Simulation summary

[DFT (PBEsol)] Fe4PdNi7 (space group P-1, #2), (001) slab, 12.3 Å film: surface energy per unit area = 2.50 J m-2